Calculations on the gas-phase insertion TS for WF6 + SiHCl → W(SiHClF)F5 (singlet path) with ωB97X-D3(BJ) yield a length of the W-F bond being cleaved of 1.91 angstrom, a Mayer bond order (MBO) of the W–F bond being broken of 0.81, a distance between the W and Si atoms of the bond being made of 3.30 angstrom, a MBO(W···Si) for the bond being formed of 0.17, a distance between the Si and F atoms of the bond being made of 2.25 angstrom and a MBO(Si···F) for the bond being formed of 0.19.

With ωB97X-D3(BJ), we obtain for the vapor-phase ligand metathesis of WOF4 with BCl3 giving WOClF3 and BCl2F a W–F interatomic distance for the bond that reacts in the first reactant of 1.85 angstrom, a first-reactant Mayer bond order for the W–F bond that undergoes reaction of 1.02, a q_Hirshfeld(W) in the first reactant of 1.01 e, a length of the reacting B–Cl bond in the second reactant of 1.74 angstrom, a BO_Mayer(B–Cl) of the reacting bond in reactant 2 of 1.33 and a Hirshfeld charge of the boron atom in the second reactant of 0.16 e.